Cl₃Cs₃F₂Rb₂ [I4/mmm]; r2SCAN+rVV10; electron effective mass 0.48 m₀
C₇H₈CuIN₂O [P-1]; r2SCAN+rVV10; electron effective mass 3.30 m₀